{"formula": "the gas-phase silylation NiCl2 + Si2Cl6 → Ni(SiCl3)Cl + SiCl4", "xc": "ωB97X-D3(BJ)", "remark": "an atom bridges the metal and another atom in the product", "Ni-Si distance (new bond in the first product) [Å]": 2.06, "Ni-Si Mayer bond order (new bond in the first product)": 1.08, "Hirshfeld charge on the Ni in the first product [e]": 0.05}